DFT results

Calculations on a sheet of SrInBF6 (P1) (1 layer) with r2SCAN+rVV10 yield a formation energy of -3.14 eV/atom.
Calculations on cubic Y2V2O7 (Fd-3m) with r2SCAN+D3(BJ) yield a DOS within ~0.4 eV of EF of 0.230 states/eV per atom, a DOS spin polarization near EF of 99.96 % and a largest on-site spin moment of 0.895 Bohr magnetons.
Calculations on orthorhombic Ru4Ni(110) surface (Immm) (slab thickness = 8.6 Å) with DFT-r2SCAN yield a DOS within ~0.2 eV of EF of 1.348 states/eV per atom.
With PBEsol+D3, we obtain for a neutral P antisite on the Cd site in rhombohedral Li4CdP2 (R-3m) (cell size N_atoms = 28) (remark: doubtful: the moment doesn't fit the electron count, so bands are partly filled on this k-mesh) a net μ_spin per cell of 0.812 Bohr magnetons and a largest on-site spin moment of 0.182 Bohr magnetons.